{"compound": "Ge", "system": "indium–silicon defect pair (In(Ge)–Si(Ge)), at the measured lattice, charge -1, atom: Ge with 3 Ge at 2.43 Å and 1 In at 2.56 Å, 2.6 Å from the defect", "method": "HSE06 ΔSCF on r2SCAN geometries", "remark": "such values missed their lab check; one k-point can split like atoms by about 0.3 eV", "Ge 2p binding energy shift with respect to the pristine bulk [eV]": -0.62}
{"compound": "AlN", "system": "boron–germanium defect pair (B(Al)–Ge(Al)), charge +1, atom: Ge with 4 N at 1.86 to 1.91 Å, part of the defect", "method": "HSE06 ΔSCF on r2SCAN geometries", "remark": "such values missed their lab check", "Ge 2p BE shift referenced to the germanium-on-aluminum defect with charge +1 [eV]": -0.06}
{"compound": "coherently strained Si₀.₅Ge₀.₅ on (001) silicon", "system": "Ge atom (bonded to 3 Si at 2.37 to 2.41 Å and 1 Ge at 2.44 Å; 3.8 Å from the defect's centre; 4.9 Å into the Si0.5Ge0.5 from the interface) at a Ge vacancy (charge -1; spin moment 1 μB; 2.1 Å into the Si0.5Ge0.5 from the interface) in a stack", "method": "PBEsol ΔSCF on HSE06 geometries", "remark": "atoms' shifts narrowly missed their lab check; one small model of the interface; the mean of any spin-split line", "Ge 2p core-level shift relative to the same atom in the defect-free structure [eV]": -0.28}